First-principles data

Formula  System  Theory  Remark  Result
the aqueous cleavage of the Si-Si bond of SiH2(OH)-SiH2BH3⁻ (a cluster model of boron-doped silicon) by F⁻  3 further explicit waters, etchant at 1 mol/L, associative path  LC-ωPBE-D3(BJ)/SMD//B3LYP-D4  this method missed its lab check; continuum solvation is poor at so high a charge  largest free energy barrier at 25 °C measured from the reactants or any preceding minimum 147.4 kJ mol⁻¹; decadic logarithm of the Eyring–Polanyi rate per bond in s⁻¹ at 25 °C with etchant at 1 mol dm⁻³ -13.0
Ge-O bond breaking by H2O2(aq), without O-O scission, in GeO2 modeled as a GeF3-OGe(OH)3 cluster  3 further explicit waters, etchant at 1 mol/L, an alternative to the lowest path found, associative path  ωB97M-V/SMD//B3LYP-D4  this method missed its lab check; rough, as a constrained structure stands in for a saddle  largest free energy barrier at 25 °C measured from the reactants or any preceding minimum 46.6 kJ mol⁻¹
the aqueous cleavage of the Si-O bond of Si(CH3)3-OSi(OH)3 (a cluster model of a silylated oxide or low-k film) by HF  3 further explicit waters, etchant at 1 mol/L, associative path  ωB97M-V/SMD//B3LYP-D4  this method missed its lab check  largest free energy barrier at 25 °C measured from the reactants or any preceding minimum 112.3 kJ mol⁻¹; decadic logarithm of the Eyring–Polanyi rate per bond in s⁻¹ at 25 °C with etchant at 1 mol dm⁻³ -6.9; log_10 of the per-bond second-order Eyring rate constant (M⁻¹ s⁻¹) at 25 °C in the dilute limit -6.9
Ge-H bond breaking in Ge(OH)3-H (etch species: HF2⁻, solvent: water)  3 further explicit waters, etchant at 1 mol/L, associative path  LC-ωPBE-D3(BJ)/SMD//B3LYP-D4  this method missed its lab check; ωB97M-V's barriers for Ge and SiGe are far above those from measured etch rates  largest free energy barrier at 25 °C measured from the reactants or any preceding minimum 121.6 kJ mol⁻¹; decadic logarithm of the Eyring–Polanyi rate per bond in s⁻¹ at 25 °C with etchant at 1 mol dm⁻³ -8.5
Si–O bond cleavage in Si(OH)F2-OSiH3 (a cluster model of SiO2) by HCl in aqueous solution  3 further explicit waters, etchant at 1 mol/L, its parts already together, an alternative to the lowest path found, associative path  DLPNO-CCSD(T)/CBS//B3LYP-D4 plus ωB97M-V/SMD solvation  this method missed its lab check  largest free energy barrier at 25 °C measured from the reactants or any preceding minimum 84.5 kJ mol⁻¹
Si–N bond cleavage by aqueous HF2⁻ in the silicon nitride cluster model SiF3-NHSiH3  3 further explicit waters, etchant at 1 mol/L, associative path  r2SCAN-D4/SMD//B3LYP-D4  this method missed its lab check; ωB97M-V's Si-N barriers are far below those from measured etch rates  largest free energy barrier at 25 °C measured from the reactants or any preceding on- or off-pathway minimum 28.5 kJ mol⁻¹; decadic logarithm of the Eyring–Polanyi rate per bond in s⁻¹ at 25 °C with etchant at 1 mol dm⁻³ 7.8
the aqueous cleavage of the Si-N bond of Si(NH2)2F-NHSiH3 (a cluster model of silicon nitride) by water (helped by H2PO4⁻)  3 further explicit waters, etchant at 1 mol/L, an alternative to the lowest path found, associative path  ωB97M-V/SMD//B3LYP-D4  this method missed its lab check; ωB97M-V's Si-N barriers are far below those from measured etch rates  largest free energy barrier at 25 °C measured from the reactants or any preceding minimum 49.9 kJ mol⁻¹
Ge(OH)3-OSiH3 + Cl⁻(aq) (Ge–O cleavage, SiGe oxide cluster model)  3 further explicit waters, etchant at 1 mol/L, associative path  ωB97M-V/SMD//B3LYP-D4  this method missed its lab check  largest free energy barrier at 25 °C measured from the reactants or any preceding minimum 80.0 kJ mol⁻¹; decadic logarithm of the Eyring–Polanyi rate per bond in s⁻¹ at 25 °C with etchant at 1 mol dm⁻³ -1.2; log_10 of the per-bond second-order Eyring rate constant (M⁻¹ s⁻¹) at 25 °C in the dilute limit -1.2
Si–N bond cleavage by aqueous H2F3⁻ in the silicon nitride cluster model Si(OH)3-N(SiH3)2  3 further explicit waters, etchant at 1 mol/L, associative path  ωB97M-V/C-PCM//B3LYP-D4  this method missed its lab check; ωB97M-V's Si-N barriers are far below those from measured etch rates  largest free energy barrier at 25 °C measured from the reactants or any preceding minimum 62.0 kJ mol⁻¹; decadic logarithm of the Eyring–Polanyi rate per bond in s⁻¹ at 25 °C with etchant at 1 mol dm⁻³ 1.9
aqueous cleavage of the Zn-O bond of Zn(OH)(H2O)2-OGa(OH)2(H2O) (a cluster model of an oxide of In, Ga, Zn or Sn, such as IGZO or ITO) by oxalic acid  3 further explicit waters, etchant at 1 mol/L, an alternative to the lowest path found, a path on which the metal first binds the new group  LC-ωPBE-D3(BJ)/SMD//B3LYP-D4  this method missed its lab check; rough, as a constrained structure stands in for a saddle; the metal has fewer neighbors than in many solids, so may react far more easily than its film; the metal may hold too few waters; ωB97M-V's barriers on metals are below measured ones; forms with a further bridge, which can be much lower, were left out  largest free energy barrier at 25 °C measured from the reactants or any preceding minimum 26.6 kJ mol⁻¹
the aqueous cleavage of the Si-N bond of SiF3-N(SiH3)2 (a cluster model of silicon nitride) by HF2⁻ with NH4⁺  3 further explicit waters, etchant at 1 mol/L, its parts already together, associative path  r2SCAN-D4/SMD//B3LYP-D4  this method missed its lab check; rough, as its top isn't a saddle; ωB97M-V's Si-N barriers are far below those from measured etch rates  largest free energy barrier at 25 °C measured from the reactants or any preceding minimum 28.8 kJ mol⁻¹; per-bond log10 TST rate (rate in s⁻¹) for 1 M preassociated etchant at T = 25 °C 7.8
aqueous Si etch reaction in which water assisted by NH2(CH2)2NH2 splits the Si-Si bond of the model cluster Si(SiH3)(OH)2-SiH3  3 further explicit waters, etchant at 1 mol/L, an alternative to the lowest path found, associative path  LC-ωPBE-D3(BJ)/SMD//B3LYP-D4  this method missed its lab check  largest free energy barrier at 25 °C measured from the reactants or any preceding minimum 60.8 kJ mol⁻¹